We ran HSE06 on r2SCAN geometries on a Zn atom (bonded to 4 O and 1 H; to 4 O without the defect; 2.22 Å from the defect) at an O vacancy holding two H (charge +2; as one H on metal and a hydroxyl; the missing O was bonded to 2 In and 2 Zn; nearest metals In at 2.0 Å, In at 2.2 Å, Zn at 2.2 Å, Zn at 2.3 Å and Ga at 3.4 Å) in low-density a-InGaZnO4 model with ρ = 5.24 g·cm⁻³ (remark: such values missed their lab check; a learned potential made the glass) and found that its ⁶⁷Zn quadrupolar coupling constant C_Q is -33.9 MHz.